First-principles data

With r²SCAN, we obtain for a (0001)-oriented surface of rhombohedral barium bismuthate (outermost layer half a layer of Bi, subsurface BaO3) a calculated gap at face of 0.36 eV.

With r2SCAN+rVV10, we obtain for the (001) surface of Ca2SbF [Cmce] (ending in half a plane of Ca over F) a calculated gap at face of 0.47 eV.

With r²SCAN, we obtain for the (011) surface of CuCrZrS4 [Imma] (ending in half a plane of Cr over Cu) a calculated gap at face of 0.00 eV.

With r²SCAN, we obtain for the (110) surface of KH2PO4 [Fdd2] (ending in H over HO2) a calculated gap at face of 5.79 eV.

Calculations on a (010)-oriented surface of lanthanum zirconate (La2Zr2O7) [#12] (outermost layer La, subsurface 2 O) with r²SCAN yield a calculated gap at face of 4.14 eV.

With r²SCAN, we obtain for a (10-11)-oriented surface of sodium metathioborate (NaBS2) [#167] (outermost layer S, subsurface BS) a calculated gap at face of 2.58 eV.

With r2SCAN+rVV10, we obtain for the (001) surface of LaI3 [Cmcm] (ending in I over LaI) a calculated gap at face of 2.16 eV.

With r²SCAN, we obtain for the (001) surface of Ca2Bi2O2S3 [C2/m] (ending in half a plane of S over Bi) a calculated gap at face of 1.91 eV.